Calculated properties

Cd2Hg2SSe3 (No. 156), chlorine-on-sulfur substitution, sublattice concentration 1/4 by DFT-r2SCAN => calculated gap between filled and empty levels 0.000 eV